{"formula": "BiGa2Te4", "sg": "I4/m", "xc": "r2SCAN+rVV10", "Bi 6s PDOS per atom integrated over occupied states": 2.0, "mean energy of the filled bismuth 6s states measured from the valence band edge [eV]": -10.33, "Bi 6p PDOS per atom integrated over occupied states": 2.7, "mean energy of the filled bismuth 6p states measured from the valence band edge [eV]": -2.19, "Ga 4s PDOS per atom integrated over occupied states": 1.2, "mean energy of the filled gallium 4s states measured from the valence band edge [eV]": -6.61}
{"formula": "Ga3ZnLa2", "sg": "Fmmm", "xc": "r²SCAN", "plasma frequency ωp [eV]": 2.78, "root-mean-square Fermi velocity [×10⁵ m/s]": 3.66, "ρλ [×10⁻¹⁶ Ω m²]": 26.2, "minimum plasma frequency [eV]": 2.34, "max. plasma freq. [eV]": 3.11, "resistivity–mean free path product along the best axis [×10⁻¹⁶ Ω m²]": 21.4}
{"formula": "RhTbSb", "sg": "Pnma", "xc": "r²SCAN", "400–700 nm absorption cross section per volume of a sphere in water in the small-particle limit [μm²/μm³]": 14, "700–1350 nm absorption cross section per volume of a sphere in water in the small-particle limit [μm²/μm³]": 8.1}
{"formula": "Zr4Ir7Ga6", "sg": "Im-3m", "xc": "r²SCAN", "principal EFG component Vzz at the Zr site [×10²¹ V/m²]": 15.4, "EFG asymmetry (Zr)": 0.00, "magnitude of the Zr quadrupole coupling constant [MHz]": 65.5, "highest nuclear quadrupole resonance frequency of zirconium [MHz]": 19.7, "principal EFG component Vzz at the Ga site [×10²¹ V/m²]": -2.71, "EFG asymmetry (Ga)": 0.00}
{"formula": "ScCuS2", "sg": "C2/m", "xc": "r²SCAN", "energy above the convex hull [meV atom⁻¹]": 28, "cohesive energy [eV atom⁻¹]": 4.92, "calculated density [g/cc]": 3.80}
{"formula": "alpha-PdCl2", "sg": "Pnnm", "xc": "r2SCAN+rVV10", "Pd 4d PDOS per atom integrated over occupied states": 8.8, "mean energy of the filled palladium 4d states measured from the valence band edge [eV]": -1.96, "Cl 3p PDOS per atom integrated over occupied states": 5.3, "mean energy of the filled chlorine 3p states measured from the valence band edge [eV]": -3.40}
{"formula": "TlN2H6Br", "sg": "C2/c", "xc": "r2SCAN+rVV10", "H 1s PDOS per atom integrated over occupied states": 0.5, "mean energy of the filled hydrogen 1s states measured from the valence band edge [eV]": -6.64, "Br 4p PDOS per atom integrated over occupied states": 5.6, "mean energy of the filled bromine 4p states measured from the valence band edge [eV]": -0.98}
{"formula": "CuSi2P3", "sg": "Imm2", "xc": "r²SCAN", "plasma frequency ωp [eV]": 0.60, "root-mean-square Fermi velocity [×10⁵ m/s]": 2.22, "ρλ [×10⁻¹⁶ Ω m²]": 347, "minimum plasma frequency [eV]": 0.34, "max. plasma freq. [eV]": 0.92, "resistivity–mean free path product along the best axis [×10⁻¹⁶ Ω m²]": 164}
{"formula": "MnPO4F", "sg": "P-1", "xc": "r2SCAN+U", "energy above the convex hull [meV atom⁻¹]": 31, "calculated density [g/cc]": 3.59}
{"formula": "Ho4N2S3", "sg": "C2/m", "xc": "HSE06", "remark": "4f levels left out", "calculated smallest direct band-gap energy Eg,dir [eV]": 2.35}
{"formula": "CrCdCs2S4", "sg": "Fddd", "xc": "r2SCAN+rVV10", "minimum Cr–S interatomic distance [Å]": 2.20, "minimum Cd–S interatomic distance [Å]": 2.51, "minimum Cs–S interatomic distance [Å]": 3.52}
{"formula": "Sn2Ti8C3N3", "sg": "P-3m1", "xc": "r²SCAN", "real permittivity ε′ at 633 nm": -4.7, "ε″(633 nm)": 27}
{"formula": "In3AuAgIrY3", "sg": "P-6", "xc": "r²SCAN", "principal EFG component Vzz at the Y site [×10²¹ V/m²]": 5.40, "EFG asymmetry (Y)": 0.27, "principal EFG component Vzz at the Ag site [×10²¹ V/m²]": 5.53, "EFG asymmetry (Ag)": 0.00, "principal EFG component Vzz at the In site [×10²¹ V/m²]": -9.89, "EFG asymmetry (In)": 0.33}
{"formula": "ZrTh3Sr4N8", "sg": "R-3m", "xc": "r²SCAN", "formation energy from the elements [eV atom⁻¹]": -1.50}
{"formula": "C19H12ClN5O2S", "sg": "P-1", "xc": "r2SCAN+rVV10", "minimum C–H interatomic distance [Å]": 1.08, "minimum C–N interatomic distance [Å]": 1.29, "minimum C–O interatomic distance [Å]": 1.36, "distance between nearest carbon atoms [Å]": 1.37, "minimum C–S interatomic distance [Å]": 1.72, "minimum C–Cl interatomic distance [Å]": 1.74}
{"formula": "ZnTi3C", "sg": "Cmcm", "xc": "r²SCAN", "real permittivity ε′ at 633 nm": 0.01, "ε″(633 nm)": 15}
{"formula": "IrCa2Ge2", "sg": "P4/mbm", "xc": "r²SCAN", "(ρλ)_max (worst transport axis) [×10⁻¹⁶ Ω m²]": 37.2}
{"formula": "AgHf2(PO4)3", "sg": "R-3c", "xc": "r²SCAN", "hole eff. mass (ab plane) [m_e]": 6.5, "hole effective mass along c [m_e]": 2.7}
{"formula": "RbNpSe2", "sg": "R-3m", "case": "237Np Mössbauer spectrum", "xc": "r2SCAN+rVV10", "Np Mössbauer isomer shift with respect to NpAl2 [mm/s]": 24}
{"formula": "SrMn3P3O12", "sg": "Imma", "xc": "HSE06", "max. abs. magnetic moment per Mn atom (within atomic spheres) [μ_B]": 4.25}
{"formula": "RhCu2Ba2F12", "sg": "P-1", "xc": "r²SCAN", "total magnetic moment per atom [μB/atom]": 0.00}
{"formula": "Sr2BiMnS5", "sg": "Cmc21", "xc": "r²SCAN", "G [GPa]": 20.4, "Young's modulus E [GPa]": 53.5, "Poisson ratio (ν)": 0.31, "calculated density [g/cc]": 4.50, "bulk modulus under hydrostatic loading [GPa]": 46.3, "universal elastic anisotropy (AU)": 0.89}
{"formula": "Sr2Ca6RhAg", "sg": "Fm-3m", "xc": "r²SCAN", "real permittivity ε′ at 633 nm": -6.0, "ε″(633 nm)": 7.5}
{"formula": "Mn7Hf2", "sg": "C2/m", "xc": "r²SCAN", "Hf 5d PDOS per atom integrated over occupied states": 3.3, "occupied Hf 5d band center relative to the Fermi level [eV]": -2.06, "Mn 3d PDOS per atom integrated over occupied states": 5.7, "occupied Mn 3d band center relative to the Fermi level [eV]": -2.74}
{"formula": "CH6CaN2O10Re2", "sg": "P-1", "xc": "r2SCAN+rVV10", "electron m* at 11° relative to [110] [m_e]": 13, "electron m* at 9° relative to [101] [m_e]": 20, "electron m* at 14° relative to [1−1−1] [m_e]": 34}
{"formula": "Zn3Au2Pu", "sg": "P6/mmm", "xc": "r²SCAN", "plasma frequency ωp [eV]": 4.84, "root-mean-square Fermi velocity [×10⁵ m/s]": 3.69, "ρλ [×10⁻¹⁶ Ω m²]": 12.8, "minimum plasma frequency [eV]": 4.26, "max. plasma freq. [eV]": 5.83, "resistivity–mean free path product along the best axis [×10⁻¹⁶ Ω m²]": 9.60}
{"formula": "Zn2Cu2Sr", "sg": "C2/c", "xc": "r²SCAN", "reflectance at 450 nm [%]": 63, "reflectance at 550 nm [%]": 71, "reflectance at 633 nm [%]": 74, "reflectance at 650 nm [%]": 75}
{"formula": "In5Pd2Hf4", "sg": "P2/m", "xc": "r²SCAN", "orbital-resolved DOS at EF for Hf 5d (eV⁻¹ per Hf atom)": 0.86, "orbital-resolved DOS at EF for Pd 4d (eV⁻¹ per Pd atom)": 0.24, "orbital-resolved DOS at EF for In 5s (eV⁻¹ per In atom)": 0.037, "orbital-resolved DOS at EF for In 5p (eV⁻¹ per In atom)": 0.20}
{"formula": "TiMgF6", "sg": "R-3", "xc": "r2SCAN shifted to the HSE06 gap", "energy at which direct absorption first reaches 1 per micrometre [eV]": 7.06, "calculated absorption onset relative to the band gap [eV]": 0.03, "energy at which direct absorption first reaches 10 per micrometre [eV]": 7.24, "α_direct at λ = 589 nm [per μm]": 0.00, "photovoltaic efficiency limit of a 0.5 μm film from direct optical transitions [%]": 0.0}
{"formula": "Zr9Mo4S", "sg": "P63/mmc", "xc": "r²SCAN", "minimum Zr–S interatomic distance [Å]": 2.70, "distance between nearest molybdenum atoms [Å]": 2.71, "minimum Zr–Mo interatomic distance [Å]": 2.90}
{"formula": "CoCu3S4", "sg": "P-43m", "xc": "r²SCAN", "largest magnetic moment from the spin density integrated over an atomic sphere [μ_B]": 2.24}
{"formula": "Mn3Ni3S8", "sg": "R-3m", "xc": "r²SCAN", "total magnetic moment per atom [μB/atom]": 0.51}